We ran r²SCAN on Cd2SnS3 (C2/c) and found that its energy relative to the ordered Immm structure is -10.71 meV/atom.

When BaSr₂S₃ (C2/m) is calculated with rev-vdW-DF2, the energy relative to the ordered Immm structure is -4.053 meV/atom.

When BaSr2O3 (Immm) (Imm2 order) is calculated with optPBE-vdW (remark: doubtful: it includes the strain energy of another functional's geometry), the energy relative to the ordered Immm structure is 0.002 meV/atom.

When Ba₂SrCaP₂O (Cmcm) is calculated with MS-PBEl, the energy relative to the ordered Immm structure is -7.467 meV/atom.